First-principles data

* Ru-Ni-Cu-Al compound RuNiCu9Al (P3m1): PET-OMat-S (machine-learned potential) elastic stiffness constant C11 259.3 GPa, elastic stiffness constant C12 117.3 GPa, elastic stiffness constant C13 83.84 GPa, elastic stiffness constant C33 289.4 GPa, elastic stiffness constant C44 32.71 GPa
* CdPdPtGe2 (I-4m2): MACE-MPA-0 (machine-learned potential) (remark: doubtful: it relaxed to a cell whose proportions differ from the given one's by over 8%) elastic stiffness constant C11 62.61 GPa, elastic stiffness constant C12 114.3 GPa, elastic stiffness constant C13 82.80 GPa, elastic stiffness constant C33 113.4 GPa, elastic stiffness constant C44 -20.02 GPa
* In3BP3As (P3m1): MACE-MPA-0 (machine-learned potential) elastic stiffness constant C11 19.09 GPa, elastic stiffness constant C12 128.5 GPa, elastic stiffness constant C13 46.25 GPa, elastic stiffness constant C33 138.0 GPa, elastic stiffness constant C44 13.49 GPa
* In2CaGe (Fm-3m), on the lattice of Li2CaGe: PET-OMAD-S (machine-learned potential) elastic stiffness constant C11 114.0 GPa, elastic stiffness constant C12 183.2 GPa, elastic stiffness constant C44 56.37 GPa
* mercury calcium germanide (Hg2CaGe) (Fm-3m): GGA-PBEsol (remark: doubtful: the cell is unstable against strain in DFT) elastic stiffness constant C11 51.99 GPa, elastic stiffness constant C12 57.82 GPa, elastic stiffness constant C44 18.25 GPa
* Hf-Pb compound Hf3Pb2 (P4/mbm): SevenNet-l3i5 (machine-learned potential) elastic stiffness constant C11 71.36 GPa, elastic stiffness constant C12 130.0 GPa, elastic stiffness constant C13 90.68 GPa, elastic stiffness constant C33 116.7 GPa, elastic stiffness constant C44 47.03 GPa
* lanthanum phosphide (LaP2) (Fm-3m): DFT-LDA (remark: doubtful: the cell is unstable against strain in DFT) elastic stiffness constant C11 -16.69 GPa, elastic stiffness constant C12 103.7 GPa, elastic stiffness constant C44 25.75 GPa
* Fe5CoNi (R3m): MACE-MPA-0 (machine-learned potential) elastic stiffness constant C11 194.8 GPa, elastic stiffness constant C12 65.08 GPa, elastic stiffness constant C13 38.17 GPa, elastic stiffness constant C33 238.5 GPa, elastic stiffness constant C44 27.16 GPa